DFT results

Task: estimate the PET-OMat-S (machine-learned potential) result for MoFeIrGe in F-43m (remark: not the ground state).
Answer: lowest q = 0 optical phonon frequency ν_opt (minus sign if imaginary) 140.8 cm⁻¹

Q: What does PET-MAD-S 1.6 (machine-learned potential) give for Pb₃S₄Zn in Pmn2₁, no. 31?
A: The lowest q = 0 optical phonon frequency ν_opt (minus sign if imaginary) is -42.20 cm⁻¹.

Q: What does PET-MAD-S 1.6 (machine-learned potential) give for AlV₅Zn₂ in I4/mmm, no. 139?
A: The lowest q = 0 optical phonon frequency ν_opt (minus sign if imaginary) is 146.6 cm⁻¹.

Q: What does PET-OMat-S (machine-learned potential) give for Pt4S in P-421c?
A: The lowest q = 0 optical phonon frequency ν_opt (minus sign if imaginary) is -52.11 cm⁻¹.

Task: estimate the SevenNet-0 (machine-learned potential) result for Co2PtAl3 in P3m1.
Answer: lowest q = 0 optical phonon frequency ν_opt (minus sign if imaginary) 49.40 cm⁻¹

Task: estimate the MACE-MPA-0 (machine-learned potential) result for RbS₂Yb in P6₃/mmc, no. 194 (remark: doubtful: it relaxed to a cell whose proportions differ from the given one's by over 8%).
Answer: lowest q = 0 optical phonon frequency ν_opt (minus sign if imaginary) 26.03 cm⁻¹

Q: What does vdW-DF2 give for Ag₃FrS₂ in P3̄m1, no. 164 (remark: doubtful: it relaxed to a cell whose proportions differ from the given one's by over 8%)?
A: The lowest q = 0 optical phonon frequency ν_opt (minus sign if imaginary) is 39.85 cm⁻¹.

Task: estimate the MACE-MPA-0 (machine-learned potential) result for Cd₇S₅Se₂ in C2/m, no. 12.
Answer: lowest q = 0 optical phonon frequency ν_opt (minus sign if imaginary) 30.83 cm⁻¹

Task: estimate the PET-OMat-S (machine-learned potential) result for CoIrTaZn in F4̄3m, no. 216.
Answer: lowest q = 0 optical phonon frequency ν_opt (minus sign if imaginary) 156.9 cm⁻¹

Task: estimate the r²SCAN+D3(BJ) result for C₅H₅BrNO₄Re in P1̄, no. 2 (external pressure of 1 GPa).
Answer: lowest q = 0 optical phonon frequency ν_opt (minus sign if imaginary) 24.95 cm⁻¹

Q: What does DFT-PBEsol give for CaCd₂P₂ in P3̄m1, no. 164 ((0001) in-plane biaxial strain of -2%)?
A: The lowest q = 0 optical phonon frequency ν_opt (minus sign if imaginary) is 81.31 cm⁻¹.

Q: What does AM05+U give for KRbSeZn in F4̄3m, no. 216?
A: The lowest q = 0 optical phonon frequency ν_opt (minus sign if imaginary) is 55.20 cm⁻¹.